First-principles data

When SiH3SiHSiH3 adsorbed on Si-terminated CoSi2(111) precovered with 3.4 (EtCp) per nm² (1.49 nm² cell) is calculated with rev-vdW-DF2 (remark: an adsorbate has partly split; the layer has a lower arrangement that the search missed), the shortest bond from adsorbate Si to surface Si is 2.33 Å, the shortest bond from adsorbate Si to surface Co is 2.25 Å, the shortest bond from adsorbate H to surface Co is 1.51 Å, the longest Si-H bond length within the adsorbate is 1.89 Å and the longest Si-Si bond length within the adsorbate is 2.69 Å.
We ran rev-vdW-DF2 on SiF2I2(ads) on the mixed Mo–Si termination of tetragonal MoSi2(110) and found that its shortest bond from adsorbate Si to surface Si is 2.48 Å, its shortest bond from adsorbate F to surface Mo is 2.38 Å, its shortest bond from adsorbate I to surface Mo is 2.84 Å, its longest F-Si bond length within the adsorbate is 1.71 Å and its Si-I bond length within the adsorbate is 2.77 Å.
We ran rev-vdW-DF2 on adsorbed SiHI2 on the Si-terminated (111) surface of C54-phase TiSi2 at a preadsorbed Si coverage of 8.8 atoms nm⁻² (surface cell area 1.36 nm²) and found that its shortest bond from adsorbate Si to surface Si is 2.33 Å, its I-Si bond length within the adsorbate is 2.47 Å and its Si-H bond length within the adsorbate is 1.49 Å.
We ran rev-vdW-DF2 on SiCl(ads) on Mo3Si(110) with Si termination and a precoverage of 14.8 Si/nm² (surface cell area 1.35 nm²) (remark: the layer has a lower arrangement that the search missed) and found that its shortest bond from adsorbate Si to surface Si is 2.38 Å and its Si-Cl bond length within the adsorbate is 2.09 Å.
When SiH3Cl adsorbed on Ni/Si-terminated NiSi(111) precovered with 1.9 dmap per nm² (1.54 nm² cell, dmap: 1-dimethylamino-2-propoxide) is calculated with rev-vdW-DF2 (remark: the layer has a lower arrangement that the search missed), the shortest bond from adsorbate Si to surface Si is 2.41 Å, the shortest bond from adsorbate Si to surface Ni is 2.71 Å, the shortest bond from adsorbate H to surface Ni is 1.65 Å, the longest Si-H bond length within the adsorbate is 1.59 Å and the Si-Cl bond length within the adsorbate is 2.45 Å.
When SiH2I adsorbed on a silicon-terminated TaSi2(10-12) slab precovered with 6.5 iodine atoms per nm² (surface cell area 1.53 nm²) is calculated with rev-vdW-DF2 (remark: the surface itself rearranges; the layer rearranges into a higher form than its reference, and a lower one may exist; the search may have missed a lower arrangement of the layer), the shortest bond from adsorbate Si to surface Si is 2.28 Å, the shortest bond from adsorbate Si to surface Ta is 2.94 Å, the shortest bond from adsorbate H to surface Ta is 2.04 Å, the longest Si-H bond length within the adsorbate is 1.60 Å and the Si-I bond length within the adsorbate is 2.48 Å.
When SiH2I adsorbed on a silicon-terminated NbSi2(10-12) slab precovered with 16.3 fluorine atoms per nm² (surface cell area 1.53 nm²) is calculated with rev-vdW-DF2 (remark: the surface itself rearranges; the layer rearranges into a higher form than its reference, and a lower one may exist; an adsorbed state may be short-lived; the layer has a lower arrangement that the search missed; may include a further rebuilding of the surface), the shortest bond from adsorbate Si to surface Si is 2.38 Å, the Si-H bond length within the adsorbate is 1.49 Å and the Si-I bond length within the adsorbate is 2.44 Å.
When SiH2Cl_ad on the Si termination of tetragonal WSi2(112) already bearing F adatoms at an areal density of 14.5 nm⁻² (surface cell area 1.24 nm²) is calculated with rev-vdW-DF2 (remark: the surface itself rearranges; the layer rearranges into a lower form than its reference; the layer has a lower arrangement that the search missed; may include a further rebuilding of the surface), the shortest bond from adsorbate Si to surface Si is 2.44 Å, the longest Si-H bond length within the adsorbate is 1.49 Å and the Si-Cl bond length within the adsorbate is 2.06 Å.
When SiBr2CH3/ZrSi2(021) (c < a < b setting, Si-terminated) is calculated with rev-vdW-DF2, the shortest bond from adsorbate Si to surface Si is 2.32 Å, the shortest bond from adsorbate Br to surface Zr is 3.12 Å, the C-H bond length within the adsorbate is 1.10 Å, the C-Si bond length within the adsorbate is 1.87 Å and the longest Si-Br bond length within the adsorbate is 2.31 Å.
We ran rev-vdW-DF2 on SiH2 adsorbed on Ru/Si-terminated CsCl-type RuSi(110) precovered with 14.4 Si per nm² (surface cell area 0.97 nm²) (remark: the surface itself rearranges) and found that its shortest bond from adsorbate Si to surface Si is 2.32 Å and its Si-H bond length within the adsorbate is 1.50 Å.
We ran rev-vdW-DF2 on SiHI2 on the Si-terminated RhSi(011) surface (MnP type, axes b < a < c) with a precoverage of 12.6 Si per nm² (surface cell area 1.58 nm²) (remark: the search may have missed a lower arrangement of the layer) and found that its shortest bond from adsorbate Si to surface Si is 2.35 Å, its I-Si bond length within the adsorbate is 2.48 Å and its Si-H bond length within the adsorbate is 1.49 Å.